Q: What does r²SCAN ΔSCF on r²SCAN+rVV10 geometries give for an F atom (in F4W; bonded to W, and to Hf of the surface; F-W 2.02 Å, F-surface Hf 2.17 Å) of the adsorbed product of the step WF5* → WF4* + F* (earlier: WF6 dissociates at its bond to F) on bare (-111) surface of monoclinic HfO2 (adsorbed at an areal density of 0.76/nm²) (remark: not checked against measurements; the product may have lower forms)?
A: The F 1s core-level shift (CLS) from the line of F bound to W in gas-phase WF6 is -2.51 eV, the initial-state contribution to the fluorine 1s chemical shift from fluorine bonded to tungsten in WF6 vapour is -1.37 eV and the electronic relaxation part of the fluorine 1s XPS shift, referenced to F attached to W in WF6 vapour is -1.14 eV.